DFT results

We ran r²SCAN on Ba4Ir (Fdd2) and found that its N(EF) with SOC is 0.59 per eV per atom. We ran r2SCAN+rVV10 on Y3SbS (Pnma) and found that its N(EF) with SOC is 0.41 per eV per atom.